{"compound": "Fe3Si2O8", "space_group": "P21/c", "method": "r2SCAN+U", "theoretical E_g^dir [eV]": 1.40}
{"compound": "CdAlSbSe", "space_group": "R3m", "method": "HSE06", "theoretical E_g^dir [eV]": 1.24, "theoretical E_g^SOC [eV]": 1.03}
{"compound": "TmAgS2", "space_group": "I41md", "method": "HSE06+D3", "remark": "4f levels left out", "theoretical E_g^dir [eV]": 3.39, "theoretical E_g^SOC [eV]": 1.91}
{"compound": "chalcopyrite AgGaS2", "space_group": "I-42d", "experiment": "band gap = 2.7 eV", "method": "HSE06", "theoretical E_g^dir [eV]": 2.29}
{"compound": "ordered ZnSe0.5S0.5", "space_group": "P-4m2", "method": "HSE06+D3", "theoretical E_g^dir [eV]": 2.85, "theoretical E_g^SOC [eV]": 2.75, "density [g/cc]": 4.86, "ΔE vs. competing phases [meV per atom]": 10}
{"compound": "ScAl2CON", "space_group": "R-3m", "method": "HSE06", "theoretical E_g^dir [eV]": 1.92}
{"compound": "CoPt3O6", "space_group": "Cmmm", "method": "r2SCAN+U", "theoretical E_g^dir [eV]": 0.52}
{"compound": "Be2Si2As3P", "space_group": "C2", "method": "HSE06", "theoretical E_g^dir [eV]": 1.67}
{"compound": "Li5SbO5", "space_group": "C2/m", "method": "HSE06", "theoretical E_g^dir [eV]": 5.31}
{"compound": "ordered Cd0.8Zn0.2Te", "space_group": "R3m", "experiment": "Cd0.8Zn0.2Te (alloy, F-43m): optical gap = 1.57 eV (300 K, transmission cut-on energy, optical transmission)", "method": "HSE06", "theoretical E_g^dir [eV]": 1.57, "theoretical E_g^SOC [eV]": 1.27}
{"compound": "RbAg2Br3", "space_group": "Cmcm", "method": "HSE06", "theoretical E_g^dir [eV]": 3.18, "theoretical E_g^SOC [eV]": 3.11}
{"compound": "Cs2Th2Se5", "space_group": "Cmce", "method": "HSE06", "theoretical E_g^dir [eV]": 1.49, "theoretical E_g^SOC [eV]": 1.23}